First-principles data

Compound, Case, Functional, Remark, Result
"aqueous cleavage of the Sn-O bond of Sn(OH)3-OIn(OH)2(H2O) (a cluster model of an oxide of In, Ga, Zn or Sn, such as IGZO or ITO) by H2O2 (keeping its O-O bond)", "with 3 extra explicit water molecules and 1 M etchant, route where the new group first attaches to the metal", ωB97M-V/SMD//B3LYP-D4, "this method missed its lab check; the change with temperature is unreliable; the metal has fewer neighbors than in many solids, so may react far more easily than its film; the metal may hold too few waters; ωB97M-V's barriers on metals are below measured ones; forms with a further bridge, which can be much lower, were left out", "ΔG‡(80 °C, largest rise from reactants or any earlier minimum) 55.1 kJ/mol; log₁₀(k_TST/s⁻¹) per bond (80 °C, [etchant] = 1 M) 4.7"
the aqueous cleavage of the Si-O bond of Si(OSiH3)(OH)2-OH (a cluster model of SiO2) by two HF, "3 further explicit waters, etchant at 1 mol/L, its parts already together, associative path", ωB97M-V/SMD//B3LYP-D4, this method missed its lab check; the change with temperature is unreliable, "ΔG‡(80 °C, largest rise from reactants or any earlier minimum) 68.8 kJ/mol; log10(k_Eyring/s⁻¹) per bond at 80 °C with 1 mol/L pre-associated etchant 2.7"
oxidative attack of HO2⁻ on the Si–Si bond of the Si(SiH3)F2–SiH3 cluster model of Si in water, "+1 explicit H2O, [etchant] = 1 M, multi-step oxidation mechanism", ωB97M-V/SMD//B3LYP-D4, this method missed its lab check; the change with temperature is unreliable; with so few waters the barrier may be far off, "ΔG‡(80 °C, largest rise from reactants or any earlier minimum) 28.1 kJ/mol; log₁₀(k_TST/s⁻¹) per bond (80 °C, [etchant] = 1 M) 8.7"
the aqueous cleavage of the Si-O bond of Si(OH)3-OB(OH)3⁻ (a cluster model of borosilicate glass) by OH⁻ with N(CH3)4⁺, "3 further explicit waters, etchant at 1 mol/L, its parts already together, associative path", ωB97M-V/SMD//B3LYP-D4, this method missed its lab check; the change with temperature is unreliable, "ΔG‡(80 °C, largest rise from reactants or any earlier minimum) 65.6 kJ/mol; log10(k_Eyring/s⁻¹) per bond at 80 °C with 1 mol/L pre-associated etchant 3.2"
Si–C bond cleavage in the SiC or SiCO cluster model SiF3-C(SiH3)3 by HF2⁻ in aqueous solution, "3 additional explicit water molecules, 1 M etchant, associative mechanism", ωB97M-V/SMD//B3LYP-D4, "this method missed its lab check; the change with temperature is unreliable; rough, as its top isn't a saddle", "ΔG‡(80 °C, largest rise from reactants or any earlier minimum) 88.7 kJ/mol; log₁₀(k_TST/s⁻¹) per bond (80 °C, [etchant] = 1 M) -0.3"
Zr–O bond-breaking reaction of the ZrO2 model cluster Zr(OH)3-OZr(OH)3 with AcOH in water, "with 3 extra explicit water molecules and 1 M etchant, route where the new group first attaches to the metal", ωB97M-V/SMD//B3LYP-D4, "this method missed its lab check; the change with temperature is unreliable; the metal has fewer neighbors than in many solids, so may react far more easily than its film; the metal may hold too few waters; ωB97M-V's barriers on metals are below measured ones; forms with a further bridge, which can be much lower, were left out", "ΔG‡(80 °C, largest rise from reactants or any earlier minimum) 51.6 kJ/mol; log₁₀(k_TST/s⁻¹) per bond (80 °C, [etchant] = 1 M) 5.2"
HF2⁻/NH4⁺ attack on the Si–N bond of Si(OSiH3)2(NH2)–NHSiH3 (SiON cluster model) in water, "associative mechanism, 3 additional explicit waters, preformed etchant complex at 1 mol/L", ωB97M-V/SMD//B3LYP-D4, "this method missed its lab check; the change with temperature is unreliable; probably overstates the barrier, as another protonated group would leave first; ωB97M-V's Si-N barriers are far below those from measured etch rates", "ΔG‡(80 °C, largest rise from reactants or any earlier minimum) 40.2 kJ/mol; log10(k_Eyring/s⁻¹) per bond at 80 °C with 1 mol/L pre-associated etchant 6.9"
aqueous-phase oxidation of InCl2(H2O)-NH2 (a model cluster for InN) with Br2 at the In-N bond, "3 extra explicit H2O, [etchant] = 1 M, multistep oxidation pathway", ωB97M-V/SMD//B3LYP-D4, "this method missed its lab check; the change with temperature is unreliable; rough, as its top isn't a saddle; the metal has fewer neighbors than in many solids, so may react far more easily than its film; the metal may hold too few waters; ωB97M-V's barriers on metals are below measured ones", "ΔG‡(80 °C, largest rise from reactants or any earlier minimum) 81.3 kJ/mol; log₁₀(k_TST/s⁻¹) per bond (80 °C, [etchant] = 1 M) 0.8"
"reaction Sn(CH3)2(OH)-OSn(OH)2CH3 + HF (aqueous Sn–O cleavage, tin-oxo resist cluster model)", "with 3 extra explicit water molecules and 1 M etchant, route where the new group first attaches to the metal", ωB97M-V/SMD//B3LYP-D4, "this method missed its lab check; the change with temperature is unreliable; the metal has fewer neighbors than in many solids, so may react far more easily than its film; the metal may hold too few waters; ωB97M-V's barriers on metals are below measured ones; forms with a further bridge, which can be much lower, were left out", "ΔG‡(80 °C, largest rise from reactants or any earlier minimum) 29.8 kJ/mol; log₁₀(k_TST/s⁻¹) per bond (80 °C, [etchant] = 1 M) 8.5"
"MoO2(OH)-OMoO2OH + NH2OH(aq) (Mo–O cleavage, attack via the etchant's O, MoO3 cluster model)", "with 3 extra explicit water molecules and 1 M etchant, route where the new group first attaches to the metal", ωB97M-V/SMD//B3LYP-D4, "this method missed its lab check; the change with temperature is unreliable; the metal has fewer neighbors than in many solids, so may react far more easily than its film; the metal may hold too few waters; ωB97M-V's barriers on metals are below measured ones; forms with a further bridge, which can be much lower, were left out", "ΔG‡(80 °C, largest rise from reactants or any earlier minimum) 35.3 kJ/mol; log₁₀(k_TST/s⁻¹) per bond (80 °C, [etchant] = 1 M) 7.6"
aqueous cleavage of the Hf-O bond of Hf(OH)3-OZr(OH)3 (a cluster model of doped or mixed HfO2) by acid hydrolysis with H3O⁺, "1 M etchant, +3 explicit H2O, hydrolytic cleavage", ωB97M-V/SMD//B3LYP-D4, "this method missed its lab check; the change with temperature is unreliable; a lower path may exist; the metal has fewer neighbors than in many solids, so may react far more easily than its film; the metal may hold too few waters; ωB97M-V's barriers on metals are below measured ones; forms with a further bridge, which can be much lower, were left out", "ΔG‡(80 °C, largest rise from reactants or any earlier minimum) 69.8 kJ/mol; log₁₀(k_TST/s⁻¹) per bond (80 °C, [etchant] = 1 M) 2.5; ΔG‡(160 °C, largest rise from reactants or any earlier minimum) 73.0 kJ/mol; log₁₀(k_TST/s⁻¹) per bond (160 °C, [etchant] = 1 M) 4.1"
aqueous oxidation of the Si-B bond of SiH2(OH)-BH3⁻ (a cluster model of boron-doped silicon) by H2O2 with NH3, "concerted oxidation pathway, 3 extra explicit waters, 1 mol L⁻¹ pre-associated etchant", ωB97M-V/SMD//B3LYP-D4, this method missed its lab check; the change with temperature is unreliable, "ΔG‡(80 °C, largest rise from reactants or any earlier minimum) 121.0 kJ/mol; log10(k_Eyring/s⁻¹) per bond at 80 °C with 1 mol/L pre-associated etchant -5.0"
reaction of the F⁻ anion with Ge(OH)3–OGe(OH)3 (model compound for GeO2) that cleaves the Ge–O linkage in water, "2 additional explicit water molecules, 1 M etchant, associative mechanism", ωB97M-V/SMD//B3LYP-D4, this method missed its lab check; the change with temperature is unreliable, "ΔG‡(80 °C, largest rise from reactants or any earlier minimum) 58.1 kJ/mol; log₁₀(k_TST/s⁻¹) per bond (80 °C, [etchant] = 1 M) 4.3"
Si-Ge bond breaking by NH2O⁻(aq) in SiGe modeled as a Si(GeH3)2(OH)-GeH3 cluster, "3 additional explicit water molecules, 1 M etchant, associative mechanism", ωB97M-V/SMD//B3LYP-D4, this method missed its lab check; the change with temperature is unreliable; ωB97M-V's barriers for Ge and SiGe are far above those from measured etch rates, "ΔG‡(80 °C, largest rise from reactants or any earlier minimum) 41.3 kJ/mol; log₁₀(k_TST/s⁻¹) per bond (80 °C, [etchant] = 1 M) 6.8"